Computed values

Formula & Space group & Case & Method & Remark & Result \\
\hline
Cu2HfSe3 & C2/m & Fe(Hf) center, Δμ at the growth limit of lowest defect ΔHf & r2SCAN with HSE06 band edges & further charges may be stable & formation energy (EF = Eg/2) 0.60 eV \\
Ti3O3N2 & Cmcm & F on O's site, site 8f at 0 0.04 0.12, in equilibrium with the phases into which the crystal would decompose & r2SCAN with HSE06 band edges & further charges may be stable & formation energy (EF = Eg/2) -0.49 eV \\
Sr2H3I & P-3m1 & (10-10) facet, top layer a half layer of HI, then SrH, from the bulk band edges & HSE06 & - & IP 4.85 eV \\
orthorhombic perovskite yttrium cobaltite & - & Co(Y) center & r2SCAN with HSE06 band edges & further charges may be stable & number of singly occupied orbitals in the +2 charge state 2; number of singly occupied orbitals in the +1 charge state 5; number of singly occupied orbitals in the 0 charge state 4; number of singly occupied orbitals in the -1 charge state 3 \\
KCuS & Pnma & S(i) center & DD-RSH-CAM & further charges may be stable & charge-state transition level (-/0) referenced to the VBM 2.10 eV; charge-state transition level (-/0) under the CBM 2.56 eV; charge-state transition level (2-/-) referenced to the VBM 3.94 eV; charge-state transition level (2-/-) under the CBM 0.72 eV \\
aluminum vanadate (AlVO4) & P-1 & Si(Al) center, Wyckoff position 2i (0.46, 0.38, 0.71), at the chemical potential limit that most favours the defect & r2SCAN with HSE06 band edges & further charges may be stable & formation energy (EF = Eg/2) 0.44 eV \\
silicon-I & - & (Pt(Si)–Sb(Si)) defect complex & HSE06 & another spin is within 0.1 eV & net spin magnetic moment ms at defect charge -1 0 Bohr magnetons \\
B11 ZrAg & P4/nmm & (100) surface, ending in ZrAg over ZrAg & r2SCAN & - & average surface stress (fxx + fyy)/2 (positive in tension) 2.1 N/m \\
lanthanum zinc pentaborate (LaZnB5O10) & P21/c & (10-1) facet, top layer O, then O, B (out of BO2), 2 O (out of BO2), O, B, BO, Zn, B and LaO3 & r2SCAN & - & E_surf 0.93 J/m2 \\
M-niobium pentoxide & - & neutral V(O) center, 8h position, fractional coordinates 0.07, 0.07, 0, under oxygen-rich conditions & r2SCAN & - & formation energy of the unrelaxed defect 5.80 eV; change in total magnetic moment 0.0 Bohr magnetons \\
SmMgPd & P-62m & (0001) facet, top layer Sm3Pd, then Mg3Pd2 and, on the other side, top layer Mg3Pd2, then Sm3Pd & r2SCAN & - & mean E_surf 1.09 J/m2; mean direction-averaged surface stress (tensile positive) 1.1 N/m \\
CsSm(CO3)2 & C2/c & self-trapped hole & r2SCAN & - & trapping energy 0.92 eV; trap level above the valence band edge 2.38 eV; energy cost of the lattice distortion 1.46 eV \\
α-As2Te3 & C2/m & Zr on As's site, site 4i at 0.29 0 0.86 & DD-RSH-CAM & - & charge-state transition level (0/+) referenced to the VBM 0.63 eV; charge-state transition level (0/+) under the CBM 0.00 eV \\
Sr8Bi4OF2 & I4/mmm & (101) surface, ending in SrO over Sr, from the bulk band edges & HSE06 & - & IP 2.59 eV \\
AgZn3InS5 & P1 & Ag on Zn's site, site 1a at 0.5 0.34 0.01, in the growth that favours it most & r2SCAN with HSE06 band edges & further charges may be stable & ΔEf(q = 0) with the Fermi energy at the VBM 0.81 eV; ΔEf(q = -1) with the Fermi energy at the VBM 1.44 eV \\
barite-type barium selenate & - & (100) facet, top layer O, then Ba & r2SCAN & - & surface relaxation Δz of the outer O atoms (relative to the slab center, outward positive) -0.46 angstrom \\